Calculated properties

formula, space group, system, theory, remark, result, measured
Na2H4AlO4Cl, P4/nmm, "neutral Na vacancy, 48-atom cell", TM, -, net spin magnetisation per cell 1 μ_B; largest single-site spin moment (m_max) 0.118 μ_B, -
SnSiGe2, Pm, "neutral Ge-on-Sn antisite (next to 3 Ge and 1 Sn), 32-atom cell, from the pure elements", LDA, doubtful: it includes the strain energy of another functional's geometry, formation enthalpy 0.08 eV, -
Al₅NAs₄, Cm, "neutral arsenic antisite on the aluminum site (As_Al) (site 2 of 5), 50-atom cell", r²SCAN, doubtful, theoretical energy gap between occupied and unoccupied states 0.266 eV, -
Zr₃CoSi₂, Pnma, "(001)-oriented surface, 10.3 Å film", r2SCAN+rVV10, -, vacuum work function 4.11 eV, -
Y3In3Se2S4, P1, -, PET-OMat-S (machine-learned potential), -, formation energy from the elements -1.38 eV atom⁻¹, -
Np₂Se₅, P4₂/nmc, -, v2-sregTM, "doubtful: the k-mesh, or the interpolation on it, may be too coarse", largest single-site spin moment (m_max) 3.258 μ_B, -
ordered Sc₀.₅Ga₀.₅N, C2/m, "(010)-oriented surface, 6.2 Å film", r²SCAN, "doubtful: the cells may differ in a second way, such as a distortion that only some of them made, so their differences needn't come from the stated change", ionization potential 4.22 eV, -
KAu₂AsSe₄, I222, -, TASK, -, optical transition energy (median) 5.383 eV, -
Y₈SiTe₃Se₃, R-3m, -, PBEsol, -, DOS near EF (about ±0.4 eV) 0.458 states/eV per atom, -
V₄Al₃, I4/mmm, "(100)-oriented surface, 7.8 Å film", r²SCAN, -, DOS near EF (about ±0.2 eV) 0.817 states/eV per atom, -
manganese ditelluride, P-3m1, "two-dimensional structure, 1 layer", rVV10, -, formation energy from the elements -0.05 eV atom⁻¹, -
Sr3Hf2O7, Ccce, "P substituting for O (site 2 of 3), 1 in 14", vdW-DF-cx, doubtful: it includes the strain energy of another functional's geometry, ΔE_sub 6.53 eV, -
TiTaNb₂Co₈, P-4m2, "tungsten substitutional on niobium (W_Nb), 1 in 4", PBEsol, -, DOS near EF (about ±0.4 eV) 1.470 states/eV per atom; electron spin polarization in an energy window around EF -7.12 %; largest single-site spin moment (m_max) 0.284 μ_B, -
MoVSe₄, P-3m1, "gallium substitutional on vanadium (Ga_V), 1 in 6", rVV10, -, unit cell dimension a 3.386 Å; lattice parameter c 25.93 Å; ⟨d⟩ from the doped site to its 6 NNs 2.661 Å; atomic volume change ΔΩ/Ω0 1.244 %, -
Gd₂AgZn, P4/mmm, "(110)-oriented surface, 7.6 Å film", PBEsol, -, vacuum work function 3.33 eV, -
VNCl₄, P-1, "neutral chlorine antisite on the nitrogen site (Cl_N), 36-atom cell", vdW-DF2, -, theoretical energy gap between occupied and unoccupied states 0.419 eV, -
Hf₃Ta₂NbN₆, P3m1, -, r2SCAN+SOC, -, DOS near EF (about ±0.4 eV) 0.277 states/eV per atom, -
Ni₇Al, Fm-3m, -, LDA, -, DOS near EF (about ±0.4 eV) 1.385 states/eV per atom; electron spin polarization in an energy window around EF -29.92 %; largest single-site spin moment (m_max) 0.384 μ_B, -
Cd4Se3Te, Pc, "Sb substituting for Te, 1 in 4", HSE06, -, theoretical maximum gap around the Fermi energy 0.822 eV; theoretical energy gap between occupied and unoccupied states 0.000 eV, -
AuCu3-type USn₃, -, "(111)-oriented surface, 5.2 Å film", HLE17, not the ground state; doubtful, DOS near EF (about ±0.2 eV) 1.043 states/eV per atom; largest single-site spin moment (m_max) 3.306 μ_B, -
ZrMnGa5, P4/mmm, "neutral Mn vacancy, 28-atom cell", PBEsol, doubtful, DOS near EF (about ±0.4 eV) 0.441 states/eV per atom; electron spin polarization in an energy window around EF -6.54 %; net spin magnetisation per cell 1.934 μ_B; largest single-site spin moment (m_max) 1.320 μ_B, -
Mg₂TaN₃, C2/c, -, HSE06, -, formation energy from the elements -1.18 eV atom⁻¹, -
Ca₂MnO₃, P-3m1, -, DD-RSH-CAM, -, theoretical maximum gap around the Fermi energy 5.479 eV; theoretical energy gap between occupied and unoccupied states 5.479 eV; largest single-site spin moment (m_max) 4.667 μ_B, -
LaAu₃Ge, P1, "aluminum substitutional on germanium (Al_Ge), 1 in 7", PBEsol, -, ΔE_sub -0.46 eV, -
TaMoS₄, Pmma, -, HSE06+D3(BJ), doubtful: it includes the strain energy of another functional's geometry, formation energy from the elements -1.15 eV atom⁻¹, -
Cs₂LiCrI₆, P-3m1, "neutral interstitial oxygen atom (Oᵢ), 30-atom cell, from the pure elements", r²SCAN, -, formation enthalpy 1.94 eV, -
Be₃CdZn₃S₇, R3m, "neutral zinc vacancy (V_Zn) (site 2 of 3), 42-atom cell, from the pure elements", BEEF-vdW, doubtful: it includes the strain energy of another functional's geometry, formation enthalpy 3.64 eV, -
wurtzite-stannite copper zinc germanium sulfide, -, "iodine substitutional on sulfur (I_S) (site 1 of 3), 1 in 16", HSE06, -, theoretical maximum gap around the Fermi energy 0.724 eV; theoretical energy gap between occupied and unoccupied states 0.520 eV; net spin magnetisation per cell 1 μ_B; largest single-site spin moment (m_max) 0.187 μ_B, "undoped Cu2ZnGeS4 (wurtz-stannite, Pmn21): band gap 2.25 eV (direct)"
ordered In₀.₁₂₅Ga₀.₈₇₅As, Pm, "neutral arsenic vacancy (V_As) (site 8 of 8), 32-atom cell, from the pure elements", LDA, doubtful: it includes the strain energy of another functional's geometry, formation enthalpy 3.21 eV, -
Ca2Au2PSb, P3m1, "(11-20) surface, 4.4 Å film", r²SCAN, -, theoretical minimum vertical band gap 0.836 eV, -
V₂WSi₂, P4/mbm, "(100)-oriented surface, 12.9 Å film", PET-OMAD-S (machine-learned potential), -, specific surface energy 2.60 J/m2, -
HfZrSiGeO8, I-4m2, -, WC, doubtful: it includes the strain energy of another functional's geometry, formation energy from the elements -2.93 eV atom⁻¹, -